formula & space group & method & remark & excess enthalpy over a mechanical mixture of I$\bar{4}$2m Na$_{2}$CdGeSe$_{4}$ and I$\bar{4}$2m Na$_{2}$CdGeS$_{4}$ [meV per atom] \\
\hline
Na2CdGeSe3S & Cm & HSE06 & doubtful: it includes the strain energy of another functional's geometry & 1.767 \\